Calculated properties

With B2GP-PLYP-D3(BJ)//ωB97X-D3(BJ), we obtain for the reaction B(SiH3)3(g) + e⁻ → B(SiH3)2⁺(g) + SiH3(g) + 2e⁻ (remark: not checked against measurements) a thermochemical threshold energy at 0 K of 10.66 eV.